DFT results

Calculations on γ-InSe (R3m) doped with Zn on 2% of the In sites (3.4×10²⁰ cm⁻³) (3D bulk layered phase, charge-neutral ordered dopants, site bonded to 3 Se and 1 In, lower half of its layer along z, undoped r2SCAN+rVV10 cell, 3m dopant site, no spin-orbit) with r2SCAN on r2SCAN+rVV10 geometries (remark: the same calculation in HSE06 missed its lab check; another form is close in energy, and other methods may prefer it) yield a rise of the absorption edge of 0.414 eV, an optical effective mass of the holes of 0.499 m_e and a unscreened plasma energy of 0.969 eV.
With r²SCAN, we obtain for GaSb (F-43m) with a substitutional germanium concentration of 1.1×10²¹ cm⁻³ (6.25% of the gallium sublattice) (periodically arranged neutral impurities, cell dimensions from r2SCAN+rVV10 for the undoped crystal, no spin-orbit interaction) (remark: the same calculation in HSE06 missed its lab check; the sampled k-points may miss some valleys) a rise of the absorption edge (undoped host with as many electrons in jellium) of 0.699 eV, an optical effective mass (undoped host with as many electrons in jellium) of 0.204 m_e and a unscreened plasma energy (undoped host with as many electrons in jellium) of 2.73 eV.
Calculations on ZnSe (F-43m) with Al on 3.12% of the Zn sites (6.9×10²⁰ cm⁻³) (periodic array of neutral dopants, at the undoped r2SCAN lattice, no spin-orbit coupling) with LAK on r2SCAN geometries (remark: the same calculation in HSE06 missed its lab check; the sampled k-points may miss some valleys) yield a rise of the absorption edge (undoped host with as many electrons in jellium) of 1.192 eV, an optical effective mass (undoped host with as many electrons in jellium) of 0.400 m_e and a unscreened plasma energy (undoped host with as many electrons in jellium) of 1.54 eV.
Calculations on ZnTe (F-43m) with Cl on 6.25% of the Te sites (1.1×10²¹ cm⁻³) (periodic array of neutral dopants, at the undoped r2SCAN+rVV10 lattice, no spin-orbit coupling) with r²SCAN (remark: the same calculation in HSE06 missed its lab check) yield a rise of the absorption edge (undoped host with as many electrons in rigid bands) of 0.777 eV, an optical effective mass (undoped host with as many electrons in rigid bands) of 0.283 m_e and a unscreened plasma energy (undoped host with as many electrons in rigid bands) of 2.33 eV.